Calculated properties

DFT-LDA gives trigonal Mn₂Ga₂Si (space group No. 164) ((0001) biaxial strain, ε = -2%) a calculated bandgap of 0.00 eV. DFT-LDA gives orthorhombic CeNiMg₃Al (space group No. 63) a net magnetization of 0.10 μB per atom. PBEsol+SOC gives MnAl (space group P4/mmm) (spins up-up-down) a density of electronic states g(E) within roughly 0.4 eV on either side of the Fermi level of 0.764 states/eV per atom, a largest local magnetic moment (spin contribution) of 2.590 Bohr magnetons, a highest atom-resolved orbital moment mL in absolute value of 0.022 Bohr magnetons and an E − E(FM start) of 105.3 meV per Mn atom. When MnAl (τ, P4/mmm) is measured, the ordered moment is 1.94 μB (for Mn). GGA-PBEsol gives NiAs-type magnesium telluride (space group No. 194) (under uniaxial strain of +1% in the [11̄00] direction) a harmonic mean of the directional hole effective masses of 0.288 m_0, an energy difference ΔE with respect to the unstrained lattice of 0.479 meV/atom and a uniaxial stress (tension positive) of 0.606 GPa.